Sr2PtCu in P63/mmc, +3% biaxial strain in the (0001) plane | r²SCAN-L | theoretical band gap 0.00 eV
MgNa2SnS4 in P-42m | r²SCANh | theoretical band gap 2.66 eV
monoclinic Sr2Au6Sn in C2/m | LDA | theoretical band gap 0.00 eV
monoclinic K3NbO2SeS in Cm | HSE06 | theoretical band gap 3.98 eV
hexagonal CaAuAs in P-62m | r2SCAN | theoretical band gap 0.00 eV
rhombohedral Hg2Mg5S4Se3 in R3m, +4.5% biaxial strain parallel to (11-20) | r2SCAN | theoretical band gap 0.30 eV
monoclinic In8Ge3 in C2/m, +1.2% biaxial strain parallel to (001) | vdW-DF-C09 | theoretical band gap 0.00 eV
monoclinic AuTlCl4 in C2/m | PBE0 | theoretical band gap 3.21 eV